Task: estimate the vdW-DF3-opt1 result for Pb2Mo2NO5 [P4/mmm].
Answer: density of states within about 0.2 eV of the Fermi energy 0.272 states/eV per atom

Q: What does r2SCAN give for tetragonal Ba5In [P4/mmm, no. 123]?
A: The density of states within about 0.2 eV of the Fermi energy is 1.431 states/eV per atom, the GH is 5.27 GPa, the Young's modulus (Voigt–Reuss–Hill average) is 13.53 GPa, the elastic constant C11 is 23.47 GPa, the elastic constant C12 is 2.85 GPa and the elastic constant C13 is 7.75 GPa.

Q: What does HSE06 give for trigonal Al2Bi2Se5 [P-3m1, no. 164] (on the lattice of In2Bi2Se5)?
A: The density of states within about 0.2 eV of the Fermi energy is 0.198 states/eV per atom.

Task: estimate the HSEsol result for tetragonal HfMn2Sb2 [I4/mmm, no. 139].
Answer: density of states within about 0.2 eV of the Fermi energy 0.479 states/eV per atom, spin polarization near the Fermi level -22.40 % and maximum site-projected spin moment 3.988 μB

Q: What does r2SCAN give for Fe2P-type Pd2Si (-3% biaxial strain in the (11-20) plane, other dimensions held)?
A: The density of states within about 0.2 eV of the Fermi energy is 0.184 states/eV per atom, the strain energy is 35.20 meV per atom and the direction-averaged in-plane stress σip (positive for tension) is -14.54 GPa.

Task: estimate the r2SCAN result for Co3Pt2PdNi2 [Pmmm] (+2.4% uniaxial strain along [001], other dimensions held).
Answer: density of states within about 0.2 eV of the Fermi energy 0.810 states/eV per atom, spin polarization near the Fermi level -64.39 %, maximum site-projected spin moment 2.169 μB, strain energy 5.987 meV per atom and tension-positive uniaxial stress 6.433 GPa

Task: estimate the rMS-RPBEl result for HfPdAg [I4mm].
Answer: density of states within about 0.2 eV of the Fermi energy 0.348 states/eV per atom and Fermi velocity averaged over the Fermi surface 5.568 10⁵ m/s

Task: estimate the PBEsol result for tetragonal Sc3Au2In [P4/mmm, no. 123].
Answer: density of states within about 0.2 eV of the Fermi energy 0.778 states/eV per atom, GH 36.69 GPa, Young's modulus (Voigt–Reuss–Hill average) 97.83 GPa, elastic constant C11 132.3 GPa, elastic constant C12 78.65 GPa and elastic constant C13 86.98 GPa